{"formula": "bare Ru(0001)", "case": "reaction [C6H17N2Si]* + Hf(OtBu)4 → OtBu* + [C6H17N2Si]Hf(OtBu)3* (Hf(OtBu)4 = tetrakis(tert-butoxo)hafnium) at a full inhibitor layer of bis(dimethylamino)dimethylsilane (bound by SiMe2(NMe2)2 → SiC6H17N2* + ½ H2; 1.9 per nm²), 1.57 nm² cell", "xc": "rev-vdW-DF2//r2SCAN+rVV10", "remark": "not checked against measurements; a structure isn't fully relaxed; from a constrained structure, not a true saddle", "transition-state energy relative to the separated reactants [eV]": 3.71, "activation barrier from the adsorbed state [eV]": 4.47}
{"formula": "OH-terminated m-HfO2(-111) (terminal OH: 2.3 nm⁻², bridging OH: 2.3 nm⁻²)", "case": "surface Hf atom (bonded to 6 O and H; 1.9 Å below the adsorbate-free surface's top heavy atom; one of 2 alike) beside reacted B2H6 (rearranged), surface coverage 0.76 nm⁻²", "xc": "HSE06 ΔSCF on r2SCAN+rVV10 geometries", "remark": "its lab check passed, but had no case like this; other products may be lower; less sure for a transition metal in a compound", "Hf 4f7/2 binding energy shift relative to the substrate peak [eV]": 0.09}
{"formula": "Au", "sg": "Fm-3m, #225", "case": "interstitial O (O_{i}) diffusion, at 1 bar O2, assuming a dilute solution and no compound formation", "xc": "PBEsol + harmonic transition-state theory on rescaled r2SCAN geometries and vibrations", "remark": "the same calculation in r2SCAN missed its lab check on diffusivities", "log10 P (permeability in atoms/m/s, T = 100 °C)": -7.6, "log10 P (permeability in atoms/m/s, T = 400 °C)": 3.9, "log10 P (permeability in atoms/m/s, T = 800 °C)": 9.4}
{"formula": "gas-phase dissociative ionization e⁻ + c-C5HF7 → C5F7⁺ (SMILES FC1=[C]C(F)(F)C(F)(F)C1(F)F) (rearranged) + H + 2 e⁻", "case": "parent molecule: 1,3,3,4,4,5,5-heptafluorocyclopentene", "xc": "r2SCAN-D4//ωB97X-D3(BJ)", "0 K thermochemical threshold energy [eV]": 12.78}
{"formula": "adsorbed Rh cluster of size n = 2 on Si(111) whose top Si atoms each carry one H", "case": "minimum-energy geometry found, adsorbate–surface reaction allowed", "xc": "HSE06+D3(BJ)//r2SCAN+rVV10", "remark": "the same calculation in r2SCAN+rVV10 missed its lab check; it reacts with the surface, and a lower structure may well be missing", "energy gain per atom on clustering of isolated adatoms (positive if clustering is favourable) [eV]": 0.08, "per-atom atomization energy of the supported cluster, to free atoms and the bare surface [eV]": 4.13}
{"formula": "all-amorphous HfO2-on-In3GaZn2O8 stack", "case": "model's 8 O atoms bonded to two Hf and one Zn in the amorphous HfO2 in a stack", "xc": "PBEsol on HSE06 geometries", "remark": "atoms' shifts narrowly missed their lab check; one small model of the interface; includes this model's interface dipole", "average initial-state O 1s core-level shift relative to the mean binding energy inside the amorphous In3GaZn2O8 [eV]": -0.41, "min. initial-state O 1s CLS (vs. a-In3GaZn2O8 interior average) [eV]": -0.94, "maximum initial-state O 1s XPS chemical shift, measured from the mean peak position inside the amorphous In3GaZn2O8 [eV]": -0.19}
{"formula": "clean rutile SnO2(110) surface", "case": "reaction Sn* + WCl6(g) → [1 W in Sn's place, with 2 Cl adsorbed]* + SnCl4(g) at a top Sn atom (originally bonded to 5 O), 1.29 nm² surface cell", "xc": "RPBE//r2SCAN+rVV10", "remark": "not checked against measurements; sensitive to the slab's thickness", "reaction energy of the conversion [eV]": -2.47}
{"formula": "a-InGaZnO (In:Ga:Zn = 2:1:2)", "case": "O atom (bonded to 3 In and 1 Zn; 3.10 Å from the defect) at an O vacancy holding one H (charge -1; as H on metal; the missing O was bonded to 3 In; nearest metals In at 2.1 Å, In at 2.1 Å, In at 2.2 Å, Ga at 3.3 Å and In at 3.3 Å)", "xc": "HSE06 on r2SCAN geometries", "remark": "such values missed their lab check; a learned potential made the glass; metals trap two of the electrons, and in HSE06 such forms are almost never as stable as charge +1", "¹⁷O quadrupolar coupling constant C_Q [MHz]": -2.44}
{"formula": "O vacancy near the interface of SiO2 on relaxed Si0.25Ge0.75(001)", "case": "0.1 Å into the Si0.25Ge0.75 from interface 1, total charge 0, reaction: Si-Si + H2 → Si-H + H-Si", "xc": "HISS", "remark": "one path at one site in one model; the reactants have a lower arrangement; not checked against measurements", "energy of the initial state with respect to the neutral site plus free H2 [eV]": 0.71}
{"formula": "sinoite (N2OSi2)", "case": "B substituting for Si (B_{Si}), q = -1", "xc": "r2SCAN", "atoms-in-molecules (AIM) charge of one nitrogen atom 3.3 Å from the defect's center [e]": -2.31, "atoms-in-molecules (AIM) charge of one oxygen atom 3.4 Å from the defect's center [e]": -1.64, "atoms-in-molecules (AIM) charge of one nitrogen atom 3.4 Å from the defect's center [e]": -2.31}
{"formula": "clean molybdenum (110) surface", "case": "reaction MoO2Cl2 → MoOCl2* + O* at a full inhibitor layer of butylamine (bound by BuNH2 → C4H10N* + ½ H2; 5.9 per nm²), less one molecule per cell,, surface cell area 1.54 nm², p = 10 Pa", "xc": "transition-state theory on rev-vdW-DF2//r2SCAN+rVV10", "remark": "not checked against measurements; from a constrained structure, not a true saddle; the top may be a constrained point on the way into the layer; with estimated vibrations", "log10 of the reaction probability per surface collision at 400 °C": -1.9}
{"formula": "ferroelectric Pca2_1 Hf0.5Zr0.5O2(111) film sandwiched between Ru(0001) electrodes under short-circuit conditions", "case": "6 cation planes thick, ordered alloy, hcp Ru strained to fit the film, abrupt single-domain model, polarization counted from cubic fluorite, with 1/2 O added and 1/2 H added for each outermost cation at its top interface, at the top electrode", "xc": "LDA on r2SCAN+rVV10 geometries", "remark": "the same calculation in r2SCAN+rVV10 missed its lab check; includes any change in the interface's bonding", "n-type SBH difference between polarization states (away from minus toward the electrode) [eV]": -0.27}
{"formula": "amorphous-phase InGaZnO4", "case": "Zn atom (bonded to 6 O; 3.73 Å from the defect) at interstitial H (charge -1; as a hydroxyl; nearest metals Zn at 2.3 Å, Ga at 2.3 Å, In at 2.6 Å, Ga at 2.7 Å and Ga at 3.2 Å)", "xc": "r2SCAN", "remark": "not checked against measurements; a learned potential made the glass; it may ionize in a larger cell; metals trap two of the electrons, and in HSE06 such forms are almost never as stable as charge +1; includes a lasting rearrangement of the glass; without the cell's charged background, about 0.2 eV higher per unit of positive charge; with the core hole its sign may differ", "initial-state zinc 1s core-electron binding energy minus its mean value in the film without defects [eV]": -0.80, "initial-state Zn 1s core-level shift (CLS) from the same atom's binding energy in the pristine structure [eV]": -0.24}
{"formula": "As2Se3", "sg": "C2/m, #12", "case": "Cl substituting for Se (Cl_{Se}), 4i site, CN = 3 (As), mean d = 2.62 Å", "xc": "HSE06", "remark": "this method missed its lab check", "highest thermodynamically stable charge state [e]": 1, "lowest value of q among the stable charge states [e]": -1}
{"formula": "2-atom copper cluster on the (111) surface of iridium", "case": "putative global minimum, unreacted with the surface", "xc": "PBEsol", "remark": "the same calculation in r2SCAN+rVV10 missed its lab check", "energy gain per atom on clustering of isolated adatoms (positive if clustering is favourable) [eV]": 0.08, "ΔE for detaching one adatom to infinite separation on the surface [eV]": 0.17, "formation energy per atom with respect to bulk metal [eV]": 0.41, "per-atom atomization energy of the supported cluster, to free atoms and the bare surface [eV]": 3.67}
{"formula": "a 4-atom Pt cluster on graphene", "case": "unreacted with the surface", "xc": "r2SCAN+rVV10", "remark": "this method missed its lab check; the flat form may be barely stable, or a saddle", "energy of the heaped or upright form less the flat-lying form [eV]": -1.77}
{"formula": "gas-phase ion-pair formation e⁻ + LiCp → Li⁺ + Cp⁻ + e⁻", "xc": "PBE0-D3(BJ)//ωB97X-D3(BJ)", "remark": "not checked against measurements", "0 K thermochemical threshold energy [eV]": 7.36}
{"formula": "clean β-Si3N4(0001) slab", "case": "C atom (in C3H8N; bonded to 3 H and N) of the adsorbed product of the step Hf(NEtMe)4 → Hf(NEtMe)3* + NEtMe*, surface coverage 0.67 nm⁻²", "xc": "PBEsol ΔSCF on r2SCAN+rVV10 geometries", "remark": "its lab check passed, but had no case like this; the surface is metastable, as it has a lower form; the product may have lower forms", "EB(C 1s) (adsorbate-free surface E_vac = 0, calibrated to one experimental line) [eV]": 290.41}
{"formula": "an isolated pair of neutral Kr and Os atoms", "case": "lowest electronic state found, relative to the separate atoms", "xc": "scalar-relativistic ωB97M-V", "remark": "not checked against measurements; lacks spin-orbit coupling, which matters here", "energy relative to the separated atoms at R = 1.8 Å [eV]": 7.721, "energy relative to the separated atoms at R = 2 Å [eV]": 3.438, "energy relative to the separated atoms at R = 2.2 Å [eV]": 1.818, "energy relative to the separated atoms at R = 2.4 Å [eV]": 1.081, "energy relative to the separated atoms at R = 2.6 Å [eV]": 0.619, "energy relative to the separated atoms at R = 2.8 Å [eV]": 0.363}
{"formula": "low-density amorphous SiO2", "case": "one H2 molecule, lowest-energy solute site in one amorphous cell, centred 2.75 Å from the nearest atom of the solute-free host, minimum solute–host separation r(H–O) = 2.54 Å", "xc": "PBE0-D3(BJ) on r2SCAN+rVV10 geometries", "remark": "not checked against measurements; the glass is a bond-switching model", "E(host + dissolved gas) − E(host) − E(free gas) [eV]": -0.11}
{"formula": "zinc-blende GaP", "case": "Si substituting for P (Si_{P}), charge state -1, free-carrier scattering neglected", "xc": "PBEsol (partly with r2SCAN force constants) + T-matrix and Boltzmann transport", "remark": "the same calculation in r2SCAN missed its lab check on dopants that give free carriers; the defect's scattering is probably a little low", "critical defect concentration for a 10% drop in κL at 300 K [cm⁻³]": 4.8e+19, "critical defect concentration for a 50% drop in κL at 300 K [cm⁻³]": 8.2e+20}
{"formula": "ionization equilibrium H2SO4 ⇌ H⁺ + HSO4⁻ (aqueous)", "case": "ligand, in any protonation state: sulfate", "xc": "ωB97M-V/C-PCM//B3LYP-D4 with no outer waters and a literature proton hydration energy", "remark": "the same calculation in ωB97M-V/SMD missed its lab check", "acid ionization constant (pK_a) at 25 °C": -9.3}
{"formula": "freestanding (210)-oriented brookite (Pbca) TiO2 film 6 cation layers thick", "case": "orientation given in the axes of a 9.2 × 5.4 × 5.1 Å cell, both faces clean", "xc": "r2SCAN+rVV10", "remark": "not checked against measurements; the k-mesh can miss a band edge", "Eea relative to the bulk conduction-band edge (mean of both sides) [eV]": 4.81}
{"formula": "gas-phase dissociative ionization e⁻ + GeMe2(OMe) → GeMe(OMe)⁺ + CH3 + 2 e⁻", "xc": "B2GP-PLYP-D3(BJ)//ωB97X-D3(BJ)", "remark": "not checked against measurements", "0 K thermochemical threshold energy [eV]": 9.67}